DFT results

Compound & Symmetry & System & Method & Remark & E_surf [J/m^2] & measured \\
\hline
BiSeI(010) & Pnma, #62 & 6.3-Å-thick slab & RPBE & doubtful: it includes the strain energy of another functional's geometry & 0.21 & - \\
ordered Hf0.5Ti0.5O2(100) & P-42_1m, #113 & 4.7-Å-thick slab & DFT (LDA) & - & 1.27 & - \\
LiPd(11-20) & P-6m2, #187 & 8.2-Å-thick slab & LDA (VWN) & doubtful: it includes the strain energy of another functional's geometry & 1.53 & - \\
RuSeTe & Pmn21 & (100) surface, 7.9 Å film & PET-OMAD-S (machine-learned potential) & - & 1.16 & - \\
PdTeSe & P3m1 & (11-20) surface, 7.9 Å film & SevenNet-l3i5 (machine-learned potential) & - & 0.44 & - \\
LiAlO2(001) & P4_12_12, #92 & 7.9-Å-thick slab & rigid-ion Morse (force field) & - & 2.01 & - \\
Rh & Fm-3m & (110) surface, 8.0 Å film & SevenNet-0 (machine-learned potential) & - & 1.98 & - \\
ScTaAl2(100) & Pmn2_1, #31 & 3.8-Å-thick slab & DFT-PBE & - & 1.66 & - \\
In3GaTe2Se2(100) & C2, #5 & 8.1-Å-thick slab & PET-MAD-S 1.6 (machine-learned potential) & doubtful: the cells may differ in a second way, such as a distortion that only some of them made, so their differences needn't come from the stated change & 0.12 & - \\
Ga2AlPAs2(010) & Imm2, #44 & 8.0-Å-thick slab & SCAN & doubtful: it includes the strain energy of another functional's geometry & 0.81 & - \\
FeCoNi(11-20) & P3m1, #156 & 6.2-Å-thick slab & PET-OMat-S (machine-learned potential) & - & 2.38 & - \\
K2PtH4 & I4/mmm & (100) surface, 11.4 Å film & DFT (LDA) & doubtful: it includes the strain energy of another functional's geometry & 0.33 & - \\
SnSi3C4 & P3m1 & (11-20) surface, 6.4 Å film & DFT-PBEsol & - & 2.20 & - \\
InSc2N3(010) & Immm, #71 & 6.8-Å-thick slab & SevenNet-0 (machine-learned potential) & - & 0.93 & - \\
CuNi3Sn2 & Immm & (001) surface, 6.4 Å film & DFT-PBE & - & 0.79 & - \\
In2GaP2Sb & P3m1 & (11-20) surface, 6.4 Å film & DFT-PBE & - & 0.41 & - \\
trirutile MgTa2O6(001) & - & 18.4-Å-thick slab & DFT-PBE & doubtful: it includes the strain energy of another functional's geometry & 1.99 & - \\
alpha-Ga2O3(0001) & R-3c, #167 & 9.1-Å-thick slab & PBE+D3 & doubtful: it includes the strain energy of another functional's geometry & 1.20 & - \\
ordered Al0.5In0.5N(11-20) & R-3m, #166 & 4.6-Å-thick slab & MACE-MPA-0 (machine-learned potential) & - & 1.66 & - \\
wurtzite ZnSe(10-10) & P6_3mc, #186 & 10.3-Å-thick slab & PET-OMat-S (machine-learned potential) & - & 0.27 & ZnSe (F-43m): surface energy = 0.6 J/m² ((110) face, fracture energy, fracture experiments) \\
PtCuAl4(110) & Cmme, #67 & 6.7-Å-thick slab & PET-OMat-S (machine-learned potential) & - & 1.10 & - \\
CaCdF4(100) & Pmmn, #59 & 5.8-Å-thick slab & PBEsol+D3 & - & 0.91 & - \\
NbMoCr2N2 & P4mm & (110) surface, 8.5 Å film & PET-OMat-S (machine-learned potential) & - & 1.57 & - \\
fluorite-type CoSi2(111) & - & 12.2-Å-thick slab & MACE-MPA-0 (machine-learned potential) & - & 1.51 & - \\